vdW-DF predicts that BaZrSiO5 in C2/c has an energy of formation of -3.31 eV/atom.
optB86b-vdW gives TiV4AlC2 in P-6m2 (remark: doubtful: it includes the strain energy of another functional's geometry) an energy of formation of -0.44 eV/atom.
optPBE-vdW predicts that MgZn3STe3 in Amm2 has an energy of formation of -0.62 eV/atom.
SevenNet-l3i5 (machine-learned potential) predicts that RuNiCuAl2 in I4mm has an energy of formation of -0.52 eV/atom.
rMS-RPBEl gives Cu3 Pd4 in R3 (remark: doubtful: it includes the strain energy of another functional's geometry) an energy of formation of -0.08 eV/atom.
rVV10 predicts that Hf2 Pt1 Se8 Sn1 in P3m1 has an energy of formation of -0.80 eV/atom.
HSE06 gives Au1 Cu4 In1 Sn2 in Pmm2 (remark: doubtful: it relaxed to a cell whose proportions differ from the given one's by over 8%) an energy of formation of 0.06 eV/atom.
PBEsol gives Mg1 N2 Ta1 in P4/mmm an energy of formation of -1.21 eV/atom.
PBEsol gives Cd3 Cl3 P1 in Pm an energy of formation of -0.72 eV/atom.
optB88-vdW gives Ag1 Hf1 Pd1 Si2 in I-4m2 an energy of formation of -0.31 eV/atom.
LDA gives ordered Ga0.5Al0.5P0.5Sb0.5 in P3m1 (remark: doubtful: it includes the strain energy of another functional's geometry) an energy of formation of -0.26 eV/atom.
LDA predicts that As1 In1 Ni1 in P4/nmm (remark: doubtful: it includes the strain energy of another functional's geometry) has an energy of formation of -0.13 eV/atom.
BEEF-vdW gives ordered Ba0.5Ca0.5AgAs in P-3m1 an energy of formation of -0.77 eV/atom.
PET-OMat-S (machine-learned potential) gives Ge1 Ru2 Zn1 in P4/mmm an energy of formation of -0.09 eV/atom.
PET-OMAD-S+D3(BJ) (machine-learned potential) gives ordered AlPSe2.5S0.5 in Cm an energy of formation of -0.33 eV/atom.
HSE06 gives Cu1 Zr3 in P4/mmm an energy of formation of -0.06 eV/atom.